Calculated properties

Q: What does r2SCAN+rVV10 give for KCdAsBr6 (P312)?
A: The formation energy is -0.97 eV per atom.

Task: estimate the r2SCAN result for Pt₂Ga (Pnma).
Answer: electrons per atom (filled shells, Pt 5d) 9.0, band centre from the Fermi level (filled shells, Pt 5d) -3.47 eV, electrons per atom (filled shells, Ga 4s) 1.1, band centre from the Fermi level (filled shells, Ga 4s) -7.81 eV, electrons per atom (filled shells, Ga 4p) 2.2 and band centre from the Fermi level (filled shells, Ga 4p) -4.81 eV

Task: estimate the r2SCAN result for BaAl₂GeO₆ (C2/c).
Answer: bulk over shear modulus 1.67, longitudinal sound speed 4.63 km/s, transverse sound speed 2.67 km/s, mean sound speed 2.97 km/s, Debye temperature 366 K and minimum lattice thermal conductivity 0.95 W/(m K)

Q: What does r2SCAN give for Y₂Mg₃Al₂ (Cmmm)?
A: The absorption of a small sphere in water (400 to 700 nm) is 18 μm²/μm³ and the absorption of a small sphere in water (700 to 1350 nm) is 3.4 μm²/μm³.